Sm4N2S3 (space group C2/m) | r2SCAN (remark: 4f levels left out) | computed energy gap: 1.6 eV